{"compound": "TlSe-type GaInSe2", "space_group": "I4/mcm", "method": "r2SCAN+rVV10", "L* value": 63, "colour parameter a*": -3, "CIE b*": -3, "CIELAB chroma C*": 4}
{"compound": "CaAu2Zn10", "space_group": "Fmmm", "method": "r²SCAN", "L* value": 88, "colour parameter a*": 1, "CIE b*": 5, "CIELAB chroma C*": 5}